Simulation summary

PBE gives FeCoNi (I4mm) an a-axis lattice constant of 2.490 Å, a lattice parameter c of 10.83 Å, a calculated density of 8.576 g/cm^3 and a mean distance to the closest neighbouring atom of 2.487 Å.